Calculated properties

| Crystal | Space group | Case | Functional | Remark | Result |
|---|---|---|---|---|---|
| wurtzite GaN | P63mc, #186 | pair made of Fe substituting for Ga and a N vacancy defect, charge +2, spin 2, about Cs symmetry, nucleus: Ga with 4 N at 1.94 to 1.96 Å, 3.2 Å from the atom with the most spin, mean of 2 alike | HSE06 hybrid DFT | - | net unpaired spin inside the atomic Voronoi polyhedron 0.010 electrons; Ns↑ − Ns↓ in the atom's PAW sphere 0.003 electrons; p-orbital spin population in the atom's PAW sphere 0.006 electrons; integrated d spin density inside the atomic PAW sphere 0.003 electrons |
| wurtzite AlN co-doped with Zn (4.17% of cation sites) and V (2.08% of cation sites) | - | σ = 0, Al45Zn2VN48 SQS (one configuration), lowest path found for P reversal of 48 f.u., no constraint on the path | r2SCAN+rVV10 | - | VTS per cation 21.32 Å³; c/a at the transition state 1.618; theoretical bandgap energy (at the transition state) 1.53 eV |
| w-GaN:La with La at 33.3% of cation sites | - | (0001) epitaxial film, -2% biaxial strain, alloy modeled by one Ga32La16N48 SQS | HSE06 on r2SCAN+rVV10 geometries | this method missed its lab check | theoretical bandgap energy (counting any defect levels) 2.35 eV |
| an isolated pair of neutral B and Zr atoms | - | lowest electronic state found, relative to the separate atoms | scalar-relativistic ωB97M-V | not checked against measurements | E_int at R = 0.4 Å 848.7 eV; E_int at R = 0.45 Å 614.4 eV; E_int at R = 0.5 Å 455.7 eV; E_int at R = 0.6 Å 266.1 eV; E_int at R = 0.7 Å 162.0 eV; E_int at R = 0.8 Å 98.54 eV |
| benzaldehyde adsorbed on amorphous SiO2 with 2.1 OSiMe3 and 2.1 OH per nm² | - | non-dissociative adsorption, θ = 0.69 nm⁻² | RPBE-D3//r2SCAN+rVV10 | not checked against measurements; one small patch, and a learned potential made the glass; the surface is metastable, as it has a lower form; at best metastable, as a reacted form is lower in r2SCAN+rVV10 | adsorption energy (negative if bound) -0.69 eV |
| hydroxylated m-HfO2(-111) slab with 2.3 singly coordinated and 2.3 bridge-bonded OH groups per nm² of surface | - | C atom (in C9H17HfN2O3; bonded to H, O and 2 C; one of 2 alike) of the adsorbed product of the step O-Hf(C5H5)(NMe2)2* + O3 → O-Hf(NMe2)2(C5H5O3)* (earlier: HfCp(NMe2)3 binds at O-H and loses NMe2 as HNMe2), surface coverage 0.76 nm⁻² | r2SCAN ΔSCF on r2SCAN+rVV10 geometries | its lab check passed, but had no case like this; the product may have lower forms | C 1s core ionization energy (relative to the vacuum level of the surface with no adsorbate, calibrated using one experimental peak) 291.42 eV |
| gaseous GaCl(StBu) | - | name: (tert-butanethiolato)chlorogallium | ωB97M-V//ωB97X-D3(BJ) | not checked against measurements | AIE 6.99 eV |
| thermal ALD of Ru on Ru(0001) from Ru(CH2CHCHCH2)(PhEt), then NH3, then H2 | - | doses: 10 Pa for 2 s then 100 Pa for 10 s then 100 Pa for 10 s, with 5 s purges, PhEt: ethylbenzene | a mean-field microkinetic model on optB88-vdW//rev-vdW-DF2 (worse than guessing on published processes) | this model missed its lab check; the precursor already loosens a ligand as it lands; the model has no sink for the precursor's carbon, so any that stays limits growth; self-limited growth, with solid C favoured; may be a numerical spike | net Ru deposition per ALD cycle at 300 °C 0.44 atoms/nm² |
| pair of bare Ru(0001) and, as its reference, amorphous Al2O3 with 7.2 OH/nm² | - | initial uptake of trimethylaluminium after the inhibitor acetic acid (100 Pa; a layer with a one-molecule gap in each cell wherever it stays), precursor partial pressure 10 Pa | transition-state theory on optB88-vdW//r2SCAN+rVV10 (no better than guessing on published processes) | r2SCAN+rVV10 missed its lab check on sticking probabilities; first steps on ideal surfaces, not a film's selectivity; one patch of a glass that a learned potential made; the limits are for a further step that takes 1 s or no time; the slab has a lower form; this approach missed its lab check on selectivity; uptake on Al2O3 is rough; uptake on Ru(0001) is rough | lower bound on log10(r_uptake on Ru(0001) / r_uptake on Al2O3) at 250 °C -2.2; lower bound on log10(r_uptake on Ru(0001) / r_uptake on Al2O3) at 350 °C -1.7; upper bound for the uptake rate on Ru(0001) relative to that on Al2O3, as log10, at 250 °C -0.8; upper bound for the uptake rate on Ru(0001) relative to that on Al2O3, as log10, at 350 °C -0.5 |
| Lu,Ta-codoped polar orthorhombic ZrO2 (Pca2₁) with 6.25% Lu and 6.25% Ta on the cation sites | - | zero external stress, one Zr28Lu2Ta2O64 SQS supercell, one domain, index 1 for the long axis and 3 for the polar axis, pointing along P relative to fluorite | r2SCAN meta-GGA | not checked against measurements | elastic stiffness coefficient c11 (Voigt notation) 345 GPa; elastic stiffness coefficient c22 (Voigt notation) 383 GPa; elastic stiffness coefficient c33 (Voigt notation) 375 GPa; elastic stiffness coefficient c23 (Voigt notation) 125 GPa; elastic stiffness coefficient c13 (Voigt notation) 101 GPa; elastic stiffness coefficient c12 (Voigt notation) 132 GPa |
| O2 molecule at an interstitial site in amorphous InGaZnO with an In:Ga:Zn ratio of 2:1:2 | - | at the edge of a void, where it stays an S = 1 O2 molecule at net charge 0, one O with no metal neighbor and the other attached to Zn at 2.32 Å | HSE06 (relaxed in HSE06) | a learned potential made the glass; not checked against measurements, and a related check on crystals missed; one site in one model; includes a lasting rearrangement of the glass | effective electron correlation energy (U) 0.11 eV |
| amorphous InGaZnO4 (cooled at 3 K/ps) | - | O atom (bonded to 2 In, 1 Ga and 1 Zn; 2.85 Å from the defect) at an O vacancy holding two H (charge 0; as two H on metals; the missing O was bonded to 2 In and 1 Ga; nearest metals Ga at 1.9 Å, In at 2.0 Å, In at 2.5 Å, Zn at 3.1 Å and Ga at 3.4 Å) | r2SCAN meta-GGA | such values missed their lab check; a learned potential made the glass | ¹⁷O NMR quadrupolar coupling parameter C_Q 4.29 MHz; asymmetry parameter η of the electric field gradient tensor 0.52 |
| gas-phase ion-pair formation e⁻ + Si(O)HMe → SiHMe⁺ + O⁻ + e⁻ | - | - | PBE0-D3(BJ)//ωB97X-D3(BJ) | not checked against measurements | thermochemical reaction threshold ΔE(0 K) 13.14 eV |
| the gas-phase dissociative ionization e⁻ + HfH3Cl → HfH2Cl⁺ + H + 2 e⁻ | - | - | B2GP-PLYP-D3(BJ)//ωB97X-D3(BJ) | not checked against measurements | thermochemical reaction threshold ΔE(0 K) 10.68 eV |
| gaseous ReO3(OH) | - | name: hydroxotrioxorhenium | ωB97M-V//ωB97X-D3(BJ) | not checked against measurements | IP_vert 12.05 eV; AIE 11.60 eV; adiabatic electron affinity (EA_a) 1.72 eV |
| β-Si3N4(0001) with 6.0 NH2 and 6.0 NH per nm² | - | band of the Si-N stretch of NH2 bonded to Si (mixed with the motion of the slab's own bonds; skeletal bend at Si bonded to four N; 9 modes per cell), 1.5 nm² cell | DFT (PBEsol) | such values missed their lab check in r2SCAN+rVV10 | intensity-weighted harmonic frequency ΣI_iω_i/ΣI_i 812 cm-1 |
| C2H2* dissociation to 2 CH* on Mo(321) | - | - | rev-vdW-DF2 | this method missed its lab check | transition-state energy relative to the adsorbed reactant 1.26 eV; transition-state energy referenced to the vapour-phase reactant -2.58 eV |
| asymmetric 48.2° grain boundary (5 -7 1)/(-1 -1 1) (Σ15) in fluorite PtAl2 | - | - | r2SCAN meta-GGA | not checked against measurements | EGB 0.84 J/m2 |
| an O vacancy near the interface of amorphous SiO2 on amorphous InGaZnO4 | - | 3.1 Å into the amorphous InGaZnO4 from interface 2, total charge +1, reaction: H in the O vacancy → the vacancy + H on a nearby anion | r2SCAN meta-GGA | one path at one site in one model; the products have a lower arrangement; only H's modes are counted; not checked against measurements | zero-point energy of the transition state minus that of the reactant state, with hydrogen -0.064 eV; zero-point energy of the transition state minus that of the reactant state, with deuterium -0.045 eV; ZPE correction to the reverse activation energy (H) -0.174 eV; ZPVE correction to the reverse reaction barrier with D -0.123 eV; reaction-energy shift from zero-point motion for ¹H 0.110 eV; reaction ZPE change, products minus reactants, with D 0.078 eV |
| reaction Mo(N(CH3)2)3* → Mo(N(CH3)2)2* + N(CH3)2* on Mo/N-terminated β-Mo2N(001) | - | - | harmonic transition-state theory on rev-vdW-DF2 | this method missed its lab check on barriers; the program warned about an electronic state | log10 of the rate constant of the forward reaction in s⁻¹ at 200 °C 4.4; log10 of the rate constant of the forward reaction in s⁻¹ at 300 °C 6.0; log10 of the rate constant of the forward reaction in s⁻¹ at 400 °C 7.1; log10(k_rev/s⁻¹) at 300 °C, per site at unit coverages 6.8 |
| r-TiO2 (rutile phase) | - | (110) film strained 50% of the way to the lattice of SnO2, space group Ima2 | r2SCAN+rVV10 | not checked against measurements | average Ti–ligand bond length 1.957 Å; d_min of Ti bonds 1.807 Å; ECoN(Ti) 5.5; maximum displacement d_max of Ti from its ideal site 0.21 Å; maximum displacement d_max of O from its ideal site 0.05 Å |
| binding of the C5H7O2⁻ anion to [Cd(H2O)7]²⁺ yielding [Cd(C5H7O2)(H2O)5]⁺ + 2 H2O in water | - | ligand, in any protonation state: acetylacetonate | r2SCAN-D4/SMD//B3LYP-D4 with no outer waters | the same calculation in ωB97M-V/SMD missed its lab check; the method's mean absolute error on like measurements is 8.8 log units | log stability constant (log₁₀ K) at 25 °C 9.1 |
| amorphous multicomponent oxide with In, Ga and Zn cations in a mole ratio of 3:2:1 | - | Zn atom (bonded to 4 O; 1.68 Å from the defect) at an O vacancy (charge 0; the missing O was bonded to 2 In, 1 Ga and 1 Zn; nearest metals Zn at 1.7 Å, Ga at 1.7 Å, In at 2.6 Å, In at 3.0 Å and In at 3.7 Å) | r2SCAN meta-GGA | such values missed their lab check; a learned potential made the glass; the sign means little, as η is near 1 | ⁶⁷Zn NQCC (C_Q) -12.0 MHz; asymmetry parameter η of the electric field gradient tensor 1 |
| amorphous multicomponent oxide with In, Ga and Zn cations in a mole ratio of 1:3:2 | - | Zn atom (bonded to 4 O at 1.88 to 2.04 Å), quenched sample no. 4, free of defects | LAK on r2SCAN geometries | such values missed their lab check; a learned potential made the glass | ⁶⁷Zn NQCC (C_Q) -23.8 MHz |
| freestanding HfO2 membrane with (001) faces and 6 cation layers, derived from the monoclinic P21/c polymorph | - | 2×1 cell, bare, doped with 1 La for Hf and 1 interstitial H per 53 Å² cell, dopants in the second cation layer | PBEsol on r2SCAN+rVV10 geometries | not checked against measurements; includes a lasting rearrangement of the host; includes a move of the H to the surface | solution energy relative to hexagonal La2O3, H2O and monoclinic HfO2 0.179 eV per La; change in E_vac(dopant side) − E_vac(far side) due to doping -0.24 eV |
| InF3(01-12) | - | reaction In(TMEDA)* + 3 F* → In vacancy + InF3(TMEDA)(g) (TMEDA = tetramethylethylenediamine) at a top In atom (originally bonded to 6 F), 1.17 nm² cell | rev-vdW-DF2//r2SCAN+rVV10 | not checked against measurements | energy required for desorption of the etch product 4.14 eV |
| Sn substituting for Si at the Σ11 (113)[1-10] symmetric tilt grain boundary in fluorite CoSi2 | - | one solute atom per 0.94 nm² | RPBE | not checked against measurements; the fracture surfaces are metastable | Rice-Wang embrittlement energy per solute atom, signed negative for embrittlers and positive for cohesion enhancers, solute not redistributed after cleavage -0.65 eV |
| the gas-phase reaction AlMe2(NiPr2) → AlMe2 + NiPr2 | - | - | a collision-limit estimate on r2SCAN-D4//PBE0-D3(BJ) | not checked against measurements | log10 k∞ (s⁻¹), upper bound, 200 °C -19.4; log10 k∞ (s⁻¹), upper bound, 300 °C -12.6; log10 k∞ (s⁻¹), upper bound, 400 °C -7.8 |
| the gas-phase dissociative electron attachment e⁻ + InEt(hmds) → In(hmds)⁻ + C2H5 | - | hmds: bis(trimethylsilyl)amido | r2SCAN-D4//ωB97X-D3(BJ) | not checked against measurements | thermochemical reaction threshold ΔE(0 K) 0.02 eV |
| pristine AlN(10-10) surface | - | etch step Cl2(g) → Cl (on 1 Al and 1 N) + Cl (on 1 Al) (Cl2 breaking its Cl-Cl bond), periodic surface cell, 0.93 nm² in area | RPBE//r2SCAN+rVV10 | not checked against measurements | adsorption energy before reaction (negative if bound) -0.78 eV; ΔE_rxn (separated reactants → product) -2.27 eV |
| gaseous Et2S | - | name: diethyl sulfide | binary-encounter-Bethe (BEB) theory on Hartree-Fock orbitals with an ωB97M-V threshold | not checked against measurements | total ionisation cross section σ_ion for 70 eV electrons 14.8 Å²; total ionisation cross section σ_ion for 100 eV electrons 14.2 Å²; total ionisation cross section σ_ion for 200 eV electrons 11.1 Å²; total ionisation cross section σ_ion for 500 eV electrons 6.38 Å²; total ionisation cross section σ_ion for 1000 eV electrons 3.84 Å² |
| In2 cluster on Al(111) | - | lowest total energy among the structures sampled, no cluster-surface reaction | RPBE | the same calculation in r2SCAN+rVV10 missed its lab check | energy released per atom when isolated adatoms aggregate into the cluster (positive if exothermic) 0.05 eV; reaction energy for cluster(N) → cluster(N−1) + isolated adatom, all adsorbed 0.10 eV; per-atom atomisation energy of the adsorbed cluster into gas-phase atoms, leaving the clean slab 1.97 eV |